Simulation summary

| crystal | space group | system | method | remark | result |
|---|---|---|---|---|---|
| TiNbSb (100) | I4mm, #107 | 5.3 Å thick film | vdW-DF3-opt2 | - | electronic DOS in a window of about ±0.2 eV centered on the Fermi energy 1.340 states/eV per atom |
| V₆IrNi | Pm3̄, #200 | Mn-for-Ni substitution (Mn_Ni), substituted fraction x = 1/4 | r²SCAN | - | electronic DOS in a window of about ±0.4 eV centered on the Fermi energy 0.850 states/eV per atom |
| HfZrN (112̄0) | P3m1, #156 | 14.5 Å thick film | HSE | - | electronic DOS in a window of about ±0.2 eV centered on the Fermi energy 0.494 states/eV per atom |
| SrAuZn₁₁ | P1̄, #2 | - | HSE | - | electronic DOS in a window of about ±0.4 eV centered on the Fermi energy 0.275 states/eV per atom |
| TiIrCuAl | F4̄3m, #216 | - | HSE | - | electronic DOS in a window of about ±0.4 eV centered on the Fermi energy 0.554 states/eV per atom |
| MoReS₄ | - | neutral Mo vacancy (VMo) (site 1 of 2) in a sheet, 36-atom supercell, elemental reference states | r²SCAN | doubtful: a missing or small moment may come from starting with too little spin, or none | defect formation energy 4.73 eV |
| CdCoOS | - | film with its surfaces parallel to the (100) planes, about 11 Å thick, orientation given in the ordered crystal's axes, with zinc in place of the outermost cadmium | GGA-PBEsol | doubtful: the cells may differ in a second way, such as a distortion that only some of them made, so their differences needn't come from the stated change | WF 5.18 eV |
| Pd5In | R32 | Zn substituting for Pd (next to 2 In and 10 Pd), 1 in 20 | HSE | doubtful | electronic DOS in a window of about ±0.4 eV centered on the Fermi energy 0.369 states/eV per atom |
| Hf₃SnO₈ | P2, #3 | P-for-O substitution (PO) (site 1 of 4), substituted fraction x = 1/16 | GGA-PBEsol | - | ΔE_sub 8.19 eV |
| Mg₄ZrNb₃N₈ | R3̄m, #166 | neutral N vacancy (VN) (next to 3 Mg and 3 Nb), supercell of 32 atoms | r²SCAN | - | electronic DOS in a window of about ±0.4 eV centered on the Fermi energy 0.271 states/eV per atom |
| In₂GaBSb₄ | Pm, #6 | - | GGA-PBEsol | - | volume per atom 28.4 Å^3/atom |
| A15 Cr₃Rh | - | Lu-for-Rh substitution (LuRh), with 25% lutetium | HSE | - | electronic DOS in a window of about ±0.4 eV centered on the Fermi energy 0.817 states/eV per atom |